Simulation summary

r2SCAN run on HfZr4C4(101) (#87), slab thickness = 11.8 Å finished: surface energy per unit area = 2.44 J m-2
PBEsol run on LaRhPdGa2(100) (#129), slab thickness = 8.7 Å finished: surface energy per unit area = 1.38 J m-2
PBEsol run on Ru3Ga2Al(100) (#65), slab thickness = 6.3 Å finished: surface energy per unit area = 2.17 J m-2
MS-PBEl run on Ir4InSe8(001) (#216), slab thickness = 15.9 Å (remark: doubtful: it includes the strain energy of another functional's geometry) finished: surface energy per unit area = 0.36 J m-2
AM05 run on SrMgAg2Ga2(11-20) (#164), slab thickness = 9.0 Å (remark: doubtful: it includes the strain energy of another functional's geometry) finished: surface energy per unit area = 0.95 J m-2
r2SCAN+rVV10 run on TiVSi4(001) (#12), slab thickness = 14.2 Å finished: surface energy per unit area = 1.59 J m-2
PBEsol run on MoGaO3(010) (#15), slab thickness = 9.1 Å (remark: not the ground state; doubtful: the cell's symmetry or starting geometry may have kept it from a lower structure) finished: surface energy per unit area = 0.49 J m-2
LDA run on Ga3AlSeTe5 (Cm), (010) surface, 4.1 Å film (remark: doubtful: it includes the strain energy of another functional's geometry) finished: surface energy per unit area = 0.35 J m-2
PBEsol run on CoNi3Cu2(110) (#99), slab thickness = 3.5 Å finished: surface energy per unit area = 2.40 J m-2
PET-OMat-S (machine-learned potential) run on ordered CaS0.8Se0.2(010) (#12), slab thickness = 6.0 Å finished: surface energy per unit area = 0.94 J m-2
PET-OMAD-S (machine-learned potential) run on InGa4NAs4(010) (#8), slab thickness = 3.9 Å finished: surface energy per unit area = 0.43 J m-2
MACE-MPA-0 (machine-learned potential) run on Y4RuCu2Zn (R-3m), (11-20) surface, 9.7 Å film finished: surface energy per unit area = 0.96 J m-2
r2SCAN run on PdCu4(010) (#12), slab thickness = 7.3 Å finished: surface energy per unit area = 1.71 J m-2
r2SCAN run on ZrCo2P2 (P-3m1), (11-20) surface, 7.3 Å film finished: surface energy per unit area = 2.04 J m-2
r2SCAN run on monoclinic Pt3Si(010), slab thickness = 3.9 Å finished: surface energy per unit area = 1.78 J m-2
r2SCAN+SOC run on TaTi4C5(001) (#87), slab thickness = 6.5 Å (remark: doubtful: it includes the strain energy of another functional's geometry) finished: surface energy per unit area = 1.78 J m-2